DFT results

Within r²SCAN, Ba(O2)2 (space group P21/c) is found to have a heat of formation of -1.21 eV/atom.
the zirconium nickel antimonide Zr3Ni4Sb4 (space group No. 121) was studied in r²SCAN, where its heat of formation equals -0.73 eV/atom.